Computed values

1. BaMgCuAs2 (I-4m2): OFR2 density of states within about 0.2 eV of the Fermi level 0.503 states/eV per atom
2. Sr4Ca3Zn2 (010) surface (C2/m), 4.2 Å film: WC (remark: doubtful) density of states within about 0.2 eV of the Fermi level 0.610 states/eV per atom
3. HfTa2TiSe8 (Cm), free-standing 2D crystal, 1 layer: rVV10 density of states within about 0.2 eV of the Fermi level 0.506 states/eV per atom
4. Ru2CoNi (11-20) surface (P-6m2), 3.9 Å film: HSE density of states within about 0.2 eV of the Fermi level 0.347 states/eV per atom, spin polarisation near the Fermi level -25.20 %, largest spin moment on one atom 2.216 μB
5. ZrNi2In5 (I4/mmm), (100) surface, 10.8 Å film: mBEEF density of states within about 0.2 eV of the Fermi level 0.532 states/eV per atom
6. Sc2ZrCo3 (P4/mmm): HSE density of states within about 0.2 eV of the Fermi level 0.323 states/eV per atom, spin polarisation near the Fermi level 27.79 %, largest spin moment on one atom 1.490 μB
7. Sc3Co2Pd (P4/mmm): GGA-PBEsol density of states within about 0.2 eV of the Fermi level 0.579 states/eV per atom, spin polarisation near the Fermi level 9.15 %, largest spin moment on one atom 0.403 μB
8. MoAl, (100) slab, about 8 Å thick, with Si for the outermost Al: r²SCAN density of states within about 0.2 eV of the Fermi level 0.710 states/eV per atom
9. Pt3AuZn4 (110) surface (P4/mmm), 4.0 Å film: HSE density of states within about 0.2 eV of the Fermi level 0.304 states/eV per atom
10. Mn2CoZn, (110) slab, about 8 Å thick, with Mg for the outermost Zn: GGA-PBEsol density of states within about 0.2 eV of the Fermi level 1.194 states/eV per atom, spin polarisation near the Fermi level 8.80 %, largest spin moment on one atom 3.354 μB
11. EuPd3 (Pm-3m): r²SCAN density of states within about 0.2 eV of the Fermi level 1.953 states/eV per atom, mean Fermi velocity 1.257 10⁵ m/s, spin polarisation near the Fermi level 78.50 %, largest spin moment on one atom 6.293 μB
12. SnSi3CGe3 (010) surface (Amm2), 16.5 Å film: HSE (remark: doubtful: the cells may differ in a second way, such as a distortion that only some of them made, so their differences needn't come from the stated change) density of states within about 0.2 eV of the Fermi level 0.218 states/eV per atom
13. Nb2RhS6 (C2/m): HSE06+D3(BJ) density of states within about 0.2 eV of the Fermi level 0.164 states/eV per atom
14. Ta3WRu2 (001) surface (Imma), 6.7 Å film: r²SCAN density of states within about 0.2 eV of the Fermi level 0.924 states/eV per atom
15. IrCuB (010) surface (Fdd2), 9.9 Å film: r²SCAN density of states within about 0.2 eV of the Fermi level 0.277 states/eV per atom
16. Ni6SnTe2 (100) surface (I4mm), 7.5 Å film: r2SCAN+SOC density of states within about 0.2 eV of the Fermi level 0.783 states/eV per atom
17. Hf6VAs2 (10-10) surface (P-62m), 6.4 Å film: r²SCAN density of states within about 0.2 eV of the Fermi level 1.336 states/eV per atom
18. Ti3TaW4 (100) surface (Cmm2), 6.3 Å film: r²SCAN density of states within about 0.2 eV of the Fermi level 1.248 states/eV per atom
19. FeCuO (P4/nmm), free-standing 2D crystal, 2 layers: MVS (remark: not the ground state) density of states within about 0.2 eV of the Fermi level 0.656 states/eV per atom, spin polarisation near the Fermi level -74.92 %, largest spin moment on one atom 3.691 μB
20. Ca4Pt3 (R-3m): r²SCAN density of states within about 0.2 eV of the Fermi level 0.338 states/eV per atom
21. SrAuZn3 (100) surface (I4mm), 4.3 Å film: vdW-DF3-opt1 (remark: doubtful) density of states within about 0.2 eV of the Fermi level 0.412 states/eV per atom
22. Ta8Pt (001) surface (Fmmm), 20.5 Å film: GGA-PBEsol density of states within about 0.2 eV of the Fermi level 0.976 states/eV per atom
23. Ti3Ru2 (P4/mmm): HSE12 density of states within about 0.2 eV of the Fermi level 0.329 states/eV per atom
24. MgScPtAu (F-43m), (110) surface, 9.2 Å film: GGA-PBEsol density of states within about 0.2 eV of the Fermi level 0.646 states/eV per atom